monoclinic ordered Hf0.625Ti0.375C (C2/m) by DFT (PBEsol) (remark: doubtful: the cell and its end members may not have kept one structure) => TiC–HfC mixing energy (P63/mmc endmembers as reference) 40.49 meV atom⁻¹